Computed values

compound & case & theory & remark & Arrhenius activation energy of the defect diffusivity (q = +1, 100–400 °C) [eV] & log10 of the diffusion pre-exponential factor D0 in cm²/s, charge state +1, 100 to 400 °C \\
\hline
H at an interstitial site in amorphous In-Ga-Zn oxide (In:Ga:Zn = 2:1:2 at. ratio) & S6 (161-atom structural model) & HSE06 + transition-state theory with r²SCAN prefactors & a learned potential made the glass; the activation energy is too high, to judge by measurements & 1.15 & -1.7 \\